| crystal | system | functional | remark | Br–Co bond length to the surface [Å] | height above the topmost non-hydrogen atom of the adsorbate-free surface [Å] |
|---|---|---|---|---|---|
| clean Co(0001) | Br atom (bonded to 3 Co of the surface; one of 2 alike) of reacted Br2 (split into 2 × Br (on Co)), surface coverage 1.19 nm⁻² | r2SCAN+rVV10 | other products may be lower | 2.47 | 2.0 |